First-principles data

HSE06 hybrid DFT predicts that Cr on Bi's site in rhombohedral Bi2Te3 (R-3m) has a distance from the Cr atom to its nearest neighbour, Te (charge 0) of 2.80 Å, a displacement of the Cr atom from the lattice site (charge 0) of 0.32 Å, a distance from the Cr atom to its nearest neighbour, Te (charge -1) of 2.85 Å and a displacement of the Cr atom from the lattice site (charge -1) of 0.21 Å.